{"compound": "BaZnO2(10-10)/TiO2(110) (P42/mnm) junction", "method": "r2SCAN+rVV10", "ideal work of separation (W_sep) [J/m^2]": 1.94, "shortest distance across the interface [Å]": 1.75, "interface dipole (ID) [eV]": -1.83}
{"compound": "YN(100)/Ag2BaGeS4(001) junction", "method": "r2SCAN+rVV10", "ideal work of separation (W_sep) [J/m^2]": 0.736, "shortest distance across the interface [Å]": 2.28, "interface dipole (ID) [eV]": -0.842}
{"compound": "BaAg5(0001)/Ru(0001) junction", "method": "r2SCAN+rVV10", "ideal work of separation (W_sep) [J/m^2]": 2.74, "shortest distance across the interface [Å]": 2.63, "ΔΦ (BaAg5 relative to Ru) [eV]": -0.924}
{"compound": "F-43m GaAs(110) on Pm-3m BaSnO3(110), fit 4", "method": "r2SCAN+rVV10", "ideal work of separation (W_sep) [J/m^2]": 1.08, "shortest distance across the interface [Å]": 1.79, "interface dipole (ID) [eV]": -0.0309}
{"compound": "SrNiF6(10-10)/Rb2O(100) junction", "method": "r2SCAN+rVV10", "ideal work of separation (W_sep) [J/m^2]": 1.82, "shortest distance across the interface [Å]": 2.67, "interface dipole (ID) [eV]": 5.87}
{"compound": "Zr(0001)/Pt(111) junction", "method": "r2SCAN+rVV10", "ideal work of separation (W_sep) [J/m^2]": 5.85, "shortest distance across the interface [Å]": 2.54, "ΔΦ (Zr relative to Pt) [eV]": -1.46}
{"compound": "P42/nmc ZrO2(100) on R-3m CdCN2(01-12)", "method": "r2SCAN+rVV10", "ideal work of separation (W_sep) [J/m^2]": 1.67, "shortest distance across the interface [Å]": 2.30, "interface dipole (ID) [eV]": 0.0599}
{"compound": "Sb2Se3(100)/Ag2SeO4(011) junction", "method": "r2SCAN+rVV10", "ideal work of separation (W_sep) [J/m^2]": 0.480, "shortest distance across the interface [Å]": 2.63, "interface dipole (ID) [eV]": -0.929}